Computed values

formula & case & method & remark & Cu 4s weight in the excess-electron MO of the fragmented anion [%] & C 2p weight in the excess-electron MO of the fragmented anion [%] & contribution from outside the free atoms' occupied shells to the added electron's orbital in the fragmented anion [%] & rms radius of the added electron's orbital after fragmentation of the anion [Å] \\
\hline
gaseous CuCp(thf) & name: (cyclopentadienyl)(tetrahydrofuran)copper & ωB97M-V//ωB97X-D3(BJ) & the ion is at best metastable & 82 & 6 & 8 & 2.2 \\